{"formula": "GaAl4As2P3", "sg": "P1", "xc": "PBE+D3(BJ)", "remark": "doubtful: it includes the strain energy of another functional's geometry", "energy of mixing from GaAl4As5 and GaAl4P5 in the I-4 structure [meV/atom]": 5.404}